Simulation summary

## Ta8Nb2C7S (Cm), close pair
r2SCAN meta-GGA results
lattice parameter a: 14.16 angstrom
cell parameter along the b axis: 9.058 angstrom
c: 10.01 angstrom
shortest S···S pair distance d_min: 2.905 angstrom

## Al5P3AsSb (R3m), (11-20)-oriented surface, 6.0 Å thick film
DFT (PBEsol) results
vacuum work function: 5.15 eV

## La4YAu5 (P4/mmm), (110) surface, 10.4 Å film
DFT (PBEsol) results
surface energy per unit area: 0.84 J/m2

## L12 Pt3Ag, Rh_Ag, 1 out of 8
DFT-LDA results
DOS near EF (about ±0.4 eV): 1.037 states/eV per atom

## WMoTe3Se, ultrathin sheet
TPSS results
remark: doubtful
ionization potential (IP): 4.74 eV

## Ti2In5 (P4/mbm), Zr_Ti, 25% Zr doping
WC results
DOS near EF (about ±0.4 eV): 0.655 states/eV per atom

## HfZr4Se10 (C2/m)
PET-OMat-S+D3(BJ) (machine-learned potential) results
lowest Γ-point phonon frequency excluding acoustic modes (imaginary reported as negative): 40.08 cm^-1

## CsKSiF6 (F-43m)
DFT (PBEsol) results
isotropic shear modulus μ (Hill approximation): 6.09 GPa
Young's modulus E in the Hill approximation: 16.54 GPa
maximum zone-centre phonon frequency ω_max of the modelled cell: 713.1 cm^-1
energy of mixing ΔE_mix (reference states: K2SiF6 and Cs2SiF6, both in space group Fm-3m): 17.10 meV atom⁻¹
longitudinal sound speed in the polycrystalline material: 2.879 km s⁻¹

## YInSnBr6 (P312), Sn_i⁰, 27-site supercell, all Δμ = 0 relative to the elemental phases
r²SCAN+rVV10 results
E_f: 1.35 eV

## c-Zr3N4 (I-43d), F_i⁰, 28-atom supercell, Zr-rich conditions
r2SCAN meta-GGA results
E_f: 1.01 eV

## Zr3Ni4Si2 (P-62m)
r²SCAN+rVV10 results
computed electronic band gap: 0.00 eV

## W3MoGe4Si4 (P4mm), neutral Mo vacancy, 48-atom cell, from the pure elements
DFT (PBEsol) results
E_f: 3.51 eV

## InGa4PAs4 (R3m)
HSE06 hybrid DFT results
lattice parameter a: 4.045 angstrom
c: 49.72 angstrom
density: 5.123 g cm⁻³
mean distance to the closest neighbouring atom: 2.449 angstrom
min. internuclear distance: 2.371 angstrom

## Pb3Hg3SeS5 (Cm)
DFT (PBEsol) results
effective mass of electrons: 0.37 m_0

## Fr4TeO5 (I4)
DD-RSH-CAM results
computed widest gap in the density of states around EF: 4.872 eV
computed HOMO-LUMO gap: 4.872 eV

## Sr2UCoO6 (Fm-3m)
DFT (PBEsol) results
remark: doubtful
average volume per atom: 13.4 Å3/atom